Calculated properties

trigonal ordered InAs0.5Sb0.5 (11-20) surface (P3m1, No. 156), film 4.4 angstroms in thickness; DFT (r2SCAN); specific surface energy: 0.36 J m-2
MnCoNi (P3m1), (11-20) surface, 4.9 Å film; DFT (PBEsol) (remark: doubtful); specific surface energy: 2.73 J m-2
alpha-RbC2N3 (010) surface, film 9.8 angstroms in thickness; PET-MAD-S 1.6 (machine-learned potential); specific surface energy: 0.14 J m-2
WC-type tantalum(III) nitride (11-20) surface, film 5.9 angstroms in thickness; DFT (r2SCAN) (remark: doubtful: it includes the strain energy of another functional's geometry); specific surface energy: 3.38 J m-2
orthorhombic HfWO4 (010) surface (Cmmm, No. 65), film 3.5 angstroms in thickness; DFT (LDA) (remark: doubtful: it includes the strain energy of another functional's geometry); specific surface energy: 1.42 J m-2
monoclinic BaSrCuO3 (100) surface (C2/m, No. 12), film 6.5 angstroms in thickness; DFT (PBE); specific surface energy: 0.42 J m-2
triclinic CuZn2As2O8 (001) surface (P-1, No. 2), film 12.6 angstroms in thickness; r²SCAN+D3(BJ) (remark: doubtful: it includes the strain energy of another functional's geometry); specific surface energy: 0.53 J m-2
Sc3Cd (P63/mmc), (0001) surface, 7.8 Å film; WC (remark: doubtful: it includes the strain energy of another functional's geometry); specific surface energy: 1.31 J m-2
AlBN2 (P3m1), (11-20) surface, 4.3 Å film; PET-MAD-S 1.6+D3(BJ) (machine-learned potential); specific surface energy: 1.73 J m-2
orthorhombic Ca2SnO4 (dicalcium stannate) (Pbam, No. 55), (010) surface plane, film 9.7 angstroms in thickness; DFT (PBE) (remark: doubtful: it includes the strain energy of another functional's geometry); specific surface energy: 1.25 J m-2
tetragonal ordered Cs0.6K0.4Cl (110) surface (P4/mmm, No. 123), film 11.5 angstroms in thickness; PET-OMat-S (machine-learned potential); specific surface energy: 0.13 J m-2
wurtzite mercury(II) sulfide (10-10) surface, film 14.7 angstroms in thickness; Stillinger-Weber (force field); specific surface energy: 0.57 J m-2
alpha-quartz GeO2 (P3221), (0001) surface, 15.2 Å film; DFT (PBE) (remark: doubtful: it includes the strain energy of another functional's geometry); specific surface energy: 0.69 J m-2
monoclinic Sn2Si3CGe4 (010) surface (Cm, No. 8), film 3.9 angstroms in thickness; DFT (PBE); specific surface energy: 0.54 J m-2
orthorhombic CGeSi4 (010) surface (Imm2, No. 44), film 5.4 angstroms in thickness; DFT (PBEsol); specific surface energy: 1.25 J m-2
rock-salt scandium(III) nitride (001) surface (Fm-3m, No. 225), film 4.5 angstroms in thickness; DFT (PBE); specific surface energy: 1.17 J m-2
ZnSnO3 (C2/m), (001) surface, 15.3 Å film; DFT (PBE); specific surface energy: 0.78 J m-2
trigonal Pt2Al3 (10-10) surface (P-3m1, No. 164), film 7.3 angstroms in thickness; r²SCAN+D3(BJ)-ATM; specific surface energy: 2.24 J m-2
orthorhombic WMo2Si6 (001) surface (C222, No. 21), film 19.7 angstroms in thickness; DFT (PBEsol); specific surface energy: 2.22 J m-2
rhombohedral HoScSb2 (11-20) surface (R-3m, No. 166), film 4.2 angstroms in thickness; MACE-MPA-0 (machine-learned potential); specific surface energy: 0.86 J m-2
hexagonal Re (rhenium) (P63/mmc, No. 194), (10-11) surface plane, film 8.7 angstroms in thickness; DFT (PBEsol); specific surface energy: 3.87 J m-2
CdHgSSe (R3m), (11-20) surface, 4.2 Å film; MACE-MPA-0+D3(BJ) (machine-learned potential); specific surface energy: 0.33 J m-2
rhombohedral FePt (iron platinum) (R-3m, No. 166), (11-20) surface plane, film 8.1 angstroms in thickness; WC (remark: doubtful: it includes the strain energy of another functional's geometry); specific surface energy: 2.45 J m-2
TiAl2 (I41/amd), (001) surface, 6.0 Å film; DFT (PBE) (remark: doubtful: it includes the strain energy of another functional's geometry); specific surface energy: 1.59 J m-2